DFT results

Task: estimate the LDA on r2SCAN+rVV10 geometries result for an isolated slab with 5 metal-atom layers built from bulk P21/c Hf₀.₅Zr₀.₅O₂ in the (1̄11) orientation (alternating Hf and Zr planes, 3 HCl adsorbed per 44 Å² cell on each surface) (remark: not checked against measurements; sensitive to the arrangement of H).
Answer: magnitude of the vacuum-level offset between the two faces 0.01 eV

Task: estimate the r2SCAN+rVV10 result for a free-standing (001) film of 6 cation layers cut from β (C2/m) Ga2O3 (indexed on a 12.2 × 3.0 × 5.8 Å cell, 2×1 cell, with 2 HF taken up on each face per 37 Å² cell) (remark: not checked against measurements; sensitive to the arrangement of H).
Answer: magnitude of the vacuum-level offset between the two faces 0.00 eV and shift in bulk-based ionization potential from the bare-slab value (averaged over both surfaces) -1.13 eV

Q: What does r2SCAN+rVV10 give for an isolated slab with 8 metal-atom layers built from bulk P21/c HfO₂ in the (110) orientation (each face with 3 O exchanged for NH per 38 Å²) (remark: not checked against measurements; sensitive to the arrangement of H)?
A: The magnitude of the vacuum-level offset between the two faces is 0.01 eV and the shift in bulk-based ionization potential from the bare-slab value (averaged over both surfaces) is -0.80 eV.

Task: estimate the r2SCAN+rVV10 result for a free-standing (111) film of 5 cation layers cut from cubic (fluorite, Fm-3m) CeO2 (with 1 NH3 taken up on each face per 51 Å² cell) (remark: not checked against measurements; sensitive to the arrangement of H).
Answer: magnitude of the vacuum-level offset between the two faces 0.00 eV and shift in bulk-based ionization potential from the bare-slab value (averaged over both surfaces) -1.23 eV